First-principles data

crystal  space group  theory  shear modulus [GPa]  Young's modulus [GPa]  Poisson ratio  density [g/cm³]  hydrostatic bulk modulus [GPa]  universal anisotropy index  measured
Sr4MnTi3O12  Im-3m  r²SCAN+U  124  306  0.23  5.26  189  0.00  -
Cr₃CoB₃  Cmcm, orthorhombic  r2SCAN  190  443  0.17  6.76  216  0.57  -
MgIn4Sn5  P4/mmm  r2SCAN  5.1  14.7  0.45  6.81  45.6  31  -
Ca₅Ag₄Al  P4/mmm, tetragonal  r2SCAN  19.6  50.7  0.29  4.35  40.4  0.39  -
Cu₇P₁₂S₉Br₇  P6₃mc, hexagonal  r2SCAN  12.6  32.5  0.29  3.46  23.8  0.33  -
Zn₂GaSbO₆  R3, rhombohedral  r2SCAN  87.3  229  0.31  6.66  202  0.22  -
Cs₂Ca₂P₆O₁₈·2H₂O  P2₁/c, monoclinic  r2SCAN  15.6  40.3  0.29  2.88  31.8  0.30  -
C₉H₁₁ClN₄  P1̄, triclinic  r²SCAN+rVV10  4.0  10.7  0.33  1.44  10.6  2.8  -
Sc₂NbGa₃  Cmmm, orthorhombic  r2SCAN  51.6  132  0.28  6.17  102  1.4  -
(C6H10N2)Cl2  P-1  r²SCAN+rVV10  7.8  20.9  0.34  1.57  18.8  3.7  -
Cs3AlGe2O7  C2/c  r2SCAN  13.8  36.4  0.32  4.42  32.7  1.6  -
CdZnSe₂  P4̄m2, tetragonal  r²SCAN+rVV10  20.3  54.9  0.35  5.52  60.4  0.94  -
CaMnPH  P4/nmm, tetragonal  r2SCAN  41.6  99.7  0.20  3.34  52.8  0.46  -
ferroelectric CDP  -  r2SCAN  10.4  27.1  0.30  3.25  21.0  2.5  CsH2PO4 (monoclinic, P21/m): density 3.2 g/cm³
La₆SeS₅  C2/m, monoclinic  r²SCAN+rVV10  41.0  106  0.29  5.77  85.1  2.7  -
BaMg₂Sn₂  P4/nmm, tetragonal  r2SCAN  27.0  66.5  0.23  4.78  40.9  0.10  -